the reaction Ni(CH2CHCH2)(Cp)* → Ni(CH2CHCH2)* + (Cp)* on Ni-terminated δ-Ni2Si(100) (axes b < a < c) precovered with 13.4 Si per nm², 1.05 nm² cell by harmonic transition-state theory on rev-vdW-DF2 (remark: this method missed its lab check on clean surfaces' barriers; the surface itself rearranges; DFT didn't follow the whole path; may be too fast, as any rise to the separated fragments isn't counted) => decadic logarithm of the forward rate coefficient in s⁻¹ at 200 °C 8.2, decadic logarithm of the forward rate coefficient in s⁻¹ at 300 °C 9.0, decadic logarithm of the forward rate coefficient in s⁻¹ at 400 °C 9.6
the reaction HCHO* → HCO* + H* on N-terminated ε-TaN(10-11) by harmonic transition-state theory on RPBE//rev-vdW-DF2 => decadic logarithm of the forward rate coefficient in s⁻¹ at 200 °C 6.4, decadic logarithm of the forward rate coefficient in s⁻¹ at 300 °C 7.5, decadic logarithm of the forward rate coefficient in s⁻¹ at 400 °C 8.3, log10 of the reverse rate constant in s⁻¹ at 300 °C, per site at unit coverages 1.6, log₁₀ of the surface reaction probability per collision from the gas phase at 300 °C 0.0
reaction Ru(C6H6)(chd)* → Ru(cyclo[CCHCHCHCHCH])(chd)* + H* on Al-terminated RuAl(100) precovered with 14.9 Al per nm², 1.61 nm² cell, chd: 1,3-cyclohexadiene by harmonic transition-state theory on optB88-vdW//rev-vdW-DF2 (remark: the same calculation in rev-vdW-DF2 missed its lab check on clean surfaces' barriers; the layer is metastable; may be too fast, as any rise to the separated fragments isn't counted) => decadic logarithm of the forward rate coefficient in s⁻¹ at 200 °C 2.4, decadic logarithm of the forward rate coefficient in s⁻¹ at 300 °C 4.1, decadic logarithm of the forward rate coefficient in s⁻¹ at 400 °C 5.3, log₁₀ of the surface reaction probability per collision from the gas phase at 300 °C -5.0
CCHCHCO* dissociation to CCHCHC* + O* at the (100) surface of iridium by harmonic transition-state theory on RPBE//rev-vdW-DF2 => decadic logarithm of the forward rate coefficient in s⁻¹ at 200 °C -1.5, decadic logarithm of the forward rate coefficient in s⁻¹ at 300 °C 0.9, decadic logarithm of the forward rate coefficient in s⁻¹ at 400 °C 2.7, log10 of the reverse rate constant in s⁻¹ at 300 °C, per site at unit coverages 3.3
SiH3N(CH3)2* → N(CH3)2* + SiH3* on Mo(111) by harmonic transition-state theory on r2SCAN+rVV10//rev-vdW-DF2 (remark: the same calculation in rev-vdW-DF2 missed its lab check on barriers; it probably has a faster way to split; no saddle was found on the path) => decadic logarithm of the forward rate coefficient in s⁻¹ at 200 °C 11.7, decadic logarithm of the forward rate coefficient in s⁻¹ at 300 °C 11.9, decadic logarithm of the forward rate coefficient in s⁻¹ at 400 °C 12.1, log10 of the reverse rate constant in s⁻¹ at 300 °C, per site at unit coverages -3.1, log₁₀ of the surface reaction probability per collision from the gas phase at 300 °C 0.0
reaction Cu(hfac)2* → Cu(CF3C(O)CC(CF3)O)(hfac)* + H* on Al-terminated θ-CuAl2(001) precovered with 1.6 CH3CH(CH2)CH3 per nm², 1.83 nm² cell, hfac: hexafluoroacetylacetonate by harmonic transition-state theory on rev-vdW-DF2 (remark: this method missed its lab check on clean surfaces' barriers; the surface itself rearranges; an adsorbed state may be short-lived; it may split as it lands; the layer has a lower arrangement that the search missed; the layer rearranges into a lower form than its reference; may be too fast, as any rise to the separated fragments isn't counted) => decadic logarithm of the forward rate coefficient in s⁻¹ at 200 °C -9.1, decadic logarithm of the forward rate coefficient in s⁻¹ at 300 °C -5.2, decadic logarithm of the forward rate coefficient in s⁻¹ at 400 °C -2.5
dissociation step O2(a) → 2 O(a) over Ru(0001) with an adlayer of 5.9 CH3 per nm², 1.02 nm² cell by harmonic transition-state theory on r2SCAN+rVV10//rev-vdW-DF2 (remark: the same calculation in rev-vdW-DF2 missed its lab check on clean surfaces' barriers; an adsorbed state may be short-lived) => decadic logarithm of the forward rate coefficient in s⁻¹ at 200 °C 12.0, decadic logarithm of the forward rate coefficient in s⁻¹ at 300 °C 12.2, decadic logarithm of the forward rate coefficient in s⁻¹ at 400 °C 12.3
SiCl3OCH(CH3)2* → SiCl2OCH(CH3)2* + Cl* on Si/Ti-terminated Ti5Si3(0001) by harmonic transition-state theory on optB88-vdW//rev-vdW-DF2 (remark: the same calculation in rev-vdW-DF2 missed its lab check on barriers; the program warned about an electronic state; an earlier saddle may be higher; further bonds break past the saddle) => decadic logarithm of the forward rate coefficient in s⁻¹ at 200 °C 12.8, decadic logarithm of the forward rate coefficient in s⁻¹ at 300 °C 12.7, decadic logarithm of the forward rate coefficient in s⁻¹ at 400 °C 12.7, log10 of the reverse rate constant in s⁻¹ at 300 °C, per site at unit coverages -6.3, log₁₀ of the surface reaction probability per collision from the gas phase at 300 °C 0.0
cleavage of chlorine from surface-bound SiCl3N(CH3)2, with SiCl2N(CH3)2 and Cl both staying adsorbed, on Mo5Si3(110) terminated by silicon by harmonic transition-state theory on rev-vdW-DF2 (remark: this method missed its lab check on barriers; the saddle is mainly another motion than the bond's breaking) => decadic logarithm of the forward rate coefficient in s⁻¹ at 200 °C 7.0, decadic logarithm of the forward rate coefficient in s⁻¹ at 300 °C 7.8, decadic logarithm of the forward rate coefficient in s⁻¹ at 400 °C 8.4, log10 of the reverse rate constant in s⁻¹ at 300 °C, per site at unit coverages -4.7, log₁₀ of the surface reaction probability per collision from the gas phase at 300 °C -5.0
the reaction AlH2(CH3)* → AlH2* + CH3* on Al-terminated Ni2Al3(10-11) by harmonic transition-state theory on RPBE//rev-vdW-DF2 => decadic logarithm of the forward rate coefficient in s⁻¹ at 200 °C 3.2, decadic logarithm of the forward rate coefficient in s⁻¹ at 300 °C 4.8, decadic logarithm of the forward rate coefficient in s⁻¹ at 400 °C 5.8, log10 of the reverse rate constant in s⁻¹ at 300 °C, per site at unit coverages 6.4, log₁₀ of the surface reaction probability per collision from the gas phase at 300 °C 0.0
reaction (CH3)2NNH2* → N(CH3)2* + NH2* on Rh(111) precovered with 2.5 Me-amd per nm², 1.57 nm² cell, Me-amd: N,N'-dimethylacetamidinate by harmonic transition-state theory on RPBE//rev-vdW-DF2 (remark: may be too fast, as any rise to the separated fragments isn't counted; the reactant is unbound in this method, so this means little) => decadic logarithm of the forward rate coefficient in s⁻¹ at 200 °C 9.3, decadic logarithm of the forward rate coefficient in s⁻¹ at 300 °C 10.0, decadic logarithm of the forward rate coefficient in s⁻¹ at 400 °C 10.6
cleavage of iodine from surface-bound Al(CH2CHCH2)I2, with Al(CH2CHCH2)I and I both staying adsorbed, on NiAl(100) terminated by aluminum by harmonic transition-state theory on RPBE//rev-vdW-DF2 => decadic logarithm of the forward rate coefficient in s⁻¹ at 200 °C 11.3, decadic logarithm of the forward rate coefficient in s⁻¹ at 300 °C 11.5, decadic logarithm of the forward rate coefficient in s⁻¹ at 400 °C 11.6, log10 of the reverse rate constant in s⁻¹ at 300 °C, per site at unit coverages 9.6, log₁₀ of the surface reaction probability per collision from the gas phase at 300 °C 0.0
CH2CHCH2* → CH2CHCH* + H* on Co/Si-terminated CoSi2(110) by harmonic transition-state theory on rev-vdW-DF2 (remark: this method missed its lab check on barriers) => decadic logarithm of the forward rate coefficient in s⁻¹ at 200 °C 6.3, decadic logarithm of the forward rate coefficient in s⁻¹ at 300 °C 7.4, decadic logarithm of the forward rate coefficient in s⁻¹ at 400 °C 8.2, log10 of the reverse rate constant in s⁻¹ at 300 °C, per site at unit coverages 5.3
reaction Hf(CH3O)* + H* → Hf* + CH3OH* on Si-terminated HfSi(210) (axes b < c < a) by harmonic transition-state theory on RPBE//rev-vdW-DF2 (remark: the saddle is only one stage's, and another may be higher; the barrier may be too low, as DFT didn't follow the whole path; DFT didn't follow the whole path) => log10 of the forward rate coefficient in s⁻¹ per surface site at 200 °C, for unit coverages of the reactants -9.0, log10 of the forward rate coefficient in s⁻¹ per surface site at 300 °C, for unit coverages of the reactants -5.0, log10 of the forward rate coefficient in s⁻¹ per surface site at 400 °C, for unit coverages of the reactants -2.2, log10 of the reverse rate constant in s⁻¹ at 300 °C, per site at unit coverages 8.1
reaction MoH2Cp2* → MoH2(Cp)* + (Cp)* on Si-terminated tetragonal MoSi2(112) precovered with 4.8 CH3 per nm², 1.65 nm² cell by harmonic transition-state theory on rev-vdW-DF2 (remark: this method missed its lab check on clean surfaces' barriers; the surface itself rearranges; the layer rearranges into a higher form than its reference, and a lower one may exist; DFT didn't follow the whole path; may be too fast, as any rise to the separated fragments isn't counted) => decadic logarithm of the forward rate coefficient in s⁻¹ at 200 °C -16.3, decadic logarithm of the forward rate coefficient in s⁻¹ at 300 °C -11.2, decadic logarithm of the forward rate coefficient in s⁻¹ at 400 °C -7.6, log10(sr) at 300 °C, with sr the reactive sticking coefficient without blocking by the layer -25.0
the reaction CoCp(CO)2* → CoCp(CO)* + CO* on Co/Si-terminated CoSi(100) precovered with 6.4 Cl per nm², 1.56 nm² cell by harmonic transition-state theory on optB88-vdW//rev-vdW-DF2 (remark: the same calculation in rev-vdW-DF2 missed its lab check on clean surfaces' barriers; the surface itself rearranges; the layer rearranges into a higher form than its reference, and a lower one may exist; the barrier may be too high, as the path starts above the reactants' lowest state; may be too fast, as any rise to the separated fragments isn't counted) => decadic logarithm of the forward rate coefficient in s⁻¹ at 200 °C 1.2, decadic logarithm of the forward rate coefficient in s⁻¹ at 300 °C 3.3, decadic logarithm of the forward rate coefficient in s⁻¹ at 400 °C 4.7